First-principles data

Task: estimate the transition-state theory on r²SCAN+rVV10 (no better than guessing on published processes) result for the initial uptake of tricarbonyl(trimethylenemethane)ruthenium after the inhibitor butanal (100 Pa; a full layer wherever it stays) on bare Ru(0001) versus AlN(0001), with NH2 on three in four of the top Al atoms and NH3 on the rest (precursor at 10 Pa) (remark: this method missed its lab check on sticking probabilities; first steps on ideal surfaces, not a film's selectivity; this approach missed its lab check on selectivity; uptake on AlN is rough; uptake on Ru(0001) may be too high).
Answer: log10 uptake rate on Ru(0001) minus log10 uptake rate on AlN at 150 °C 8.9, log10 uptake rate on Ru(0001) minus log10 uptake rate on AlN at 250 °C 6.9 and log10 uptake rate on Ru(0001) minus log10 uptake rate on AlN at 350 °C 5.6